Computed values

HSE gives the N_O defect in a-In-Ga-Zn-O with a cation ratio of In:Ga:Zn = 1:2:1 (O site with Ga, Zn and In neighbors at 1.85, 1.94 and 2.27 Å in the pristine host, Fermi level at the CBM, relative to ½N2 and ½O2) (remark: a learned potential made the glass; not checked against measurements, and a related check on crystals missed; a single hole may be bound too weakly; one site in one model) an E^f (q = 0) of 4.39 eV.
RPBE predicts that the surface monovacancy on fcc Ir(210) (unreconstructed) (remark: not checked against measurements; this ideal face wouldn't be stable in equilibrium) has a formation energy, with the bulk as the reference state of -0.23 eV.
rev-vdW-DF2 predicts that the cyclic surface species cyclo[C(CH2CH3)CH2CH2CHCH] on the mixed aluminum/cobalt-terminated CoAl(110) face (remark: this method missed its lab check) has a formation energy relative to CH4(g) and H2(g) of 5.04 eV.
r2SCAN+rVV10//rev-vdW-DF2 gives COOH adsorbed on Mo(110) with an Cl precoverage of 8.9 nm⁻² (cell cross-section 1.12 nm^2) (remark: the same calculation in rev-vdW-DF2 missed its lab check on clean surfaces; the layer rearranges into a higher form than its reference, and a lower one may exist) a formation energy (gas-phase references: H2O, CH4, H2) of 2.12 eV and a change in adsorption energy relative to the clean surface (positive = weaker binding) of 1.51 eV.